Simulation summary

Task: estimate the RPBE on r2SCAN geometries result for one impact of a neutral 25 eV Ar atom on Si(111), with one Cl on each top Si atom (incident along the normal, aimed at a point 0.1 Å from the highest Si atom, on a line that passes 0.10 Å from Cl 2.1 Å above the top and 0.10 Å from Si at the top, slab at 0 K, at the moment of the greatest force on the projectile) (remark: not checked against measurements; one trajectory, not a mean).
Answer: PE vs. resting slab + distant projectile 13.70 eV

Q: What does r²SCAN give for one impact of a neutral 25 eV Br atom on a-Si3N4 with F and NH after structural rearrangement (normal incidence, impact parameter 1.77 Å to H (0.7 Å above the top) and 1.30 Å to N (at the top), slab at 0 K, at the instant of peak force on the projectile) (remark: not checked against measurements; one trajectory, not a mean; a learned potential made the glass)?
A: The PE vs. resting slab + distant projectile is 9.65 eV.

Task: estimate the r²SCAN result for one impact of a neutral 50 eV Ar atom on HfO2(-111) (monoclinic, clean surface) (incident 30° off normal, on a line 1.97 Å from O 1.0 Å below the top and 0.48 Å from Hf 1.5 Å below the top, slab at 0 K, at peak force on the projectile) (remark: not checked against measurements; one trajectory, not a mean).
Answer: PE vs. resting slab + distant projectile 35.11 eV

Q: What does r2SCAN+rVV10 on r2SCAN geometries give for one impact of a neutral 25 eV Ar atom on rearranged amorphous SiO2 with F (incidence normal to the surface, impact site 0.1 Å from the uppermost Si atom, passing 0.89 Å from F sitting 0.8 Å above the top and 0.10 Å from Si sitting 0.4 Å below the top, target at 0 K, taken at the strongest force on the projectile) (remark: not checked against measurements; one trajectory, not a mean; a learned potential made the glass)?
A: The PE vs. resting slab + distant projectile is 7.00 eV.

Q: What does r2SCAN+rVV10 on r2SCAN geometries give for one impact of a neutral 75 eV Ar atom on MoS2 (monolayer) (normal incidence, aimed 0.1 Å from the highest atom (S), path passing 0.10 Å from S at the top and 1.73 Å from Mo 1.6 Å below the top, slab at 0 K, at peak force on the projectile) (remark: not checked against measurements; one trajectory, not a mean)?
A: The PE vs. resting slab + distant projectile is 34.27 eV.

Task: estimate the PBEsol on r2SCAN geometries result for one impact of a neutral 15 eV Ar atom on bare amorphous Al2O3 (normal incidence, aimed 0.1 Å from the highest atom (O), path passing 0.10 Å from O at the top and 1.49 Å from Al 0.5 Å below the top, slab at 0 K, at peak force on the projectile) (remark: not checked against measurements; one trajectory, not a mean; a learned potential made the glass).
Answer: PE vs. resting slab + distant projectile 5.13 eV

Task: estimate the r2SCAN+rVV10 on r2SCAN geometries result for one impact of a neutral 50 eV Ar atom on clean (110) surface of molybdenum (θ_i = 0° from the normal, aim point 0.1 Å off the topmost Mo, impact parameter b = 0.10 Å (top Mo) and 1.47 Å (Mo, 2.1 Å deep), T_slab = 0 K, at peak projectile force F_max) (remark: not checked against measurements; one trajectory, not a mean).
Answer: PE vs. resting slab + distant projectile 36.01 eV

Q: What does r²SCAN give for one impact of a neutral 50 eV Ar atom on clean (110) surface of tungsten (angle to normal: 30°, impact parameters: 1.73 Å and 0.96 Å (two top-layer W atoms), slab temperature: 0 K, time: at max. force on projectile) (remark: not checked against measurements; one trajectory, not a mean)?
A: The PE vs. resting slab + distant projectile is 33.30 eV.

Task: estimate the PBEsol on r2SCAN geometries result for one impact of a neutral 5 eV H atom on bare amorphous InGaZnO4 (along the surface normal, aiming point 0.1 Å from the uppermost In atom, trajectory missing O at the top by 1.69 Å and In 1.2 Å below the top by 0.10 Å, 0 K slab, at the instant of maximum force on the projectile) (remark: not checked against measurements; one trajectory, not a mean; a learned potential made the glass).
Answer: PE vs. resting slab + distant projectile 4.63 eV

Q: What does r²SCAN give for one impact of a neutral 25 eV Ar atom on monolayer of WS2 (incident along the normal, on a line that passes 0.49 Å from S at the top and 1.42 Å from W 1.6 Å below the top, slab at 0 K, at the moment of the greatest force on the projectile) (remark: not checked against measurements; one trajectory, not a mean)?
A: The PE vs. resting slab + distant projectile is 11.97 eV.

Q: What does RPBE on r2SCAN geometries give for one impact of a neutral 35 eV Ar atom on bare TiN(100) (incident along the normal, aimed at a point 0.1 Å from the highest atom, which is N, on a line that passes 0.10 Å from N at the top and 0.10 Å from Ti 2.2 Å below the top, slab at 0 K, at the moment of the greatest force on the projectile) (remark: not checked against measurements; one trajectory, not a mean)?
A: The PE vs. resting slab + distant projectile is 18.35 eV.

Task: estimate the PBEsol on r2SCAN geometries result for one impact of a neutral 15 eV Ar atom on Cl-dosed clean Cu(111), 9.1 Cl atoms/nm² (incident along the normal, aimed at a point 0.1 Å from the highest atom, which is Cl, on a line that passes 0.11 Å from Cl 1.6 Å above the top and 1.10 Å from Cu 0.4 Å below the top, slab at 0 K, at the moment of the greatest force on the projectile) (remark: not checked against measurements; one trajectory, not a mean).
Answer: PE vs. resting slab + distant projectile 7.34 eV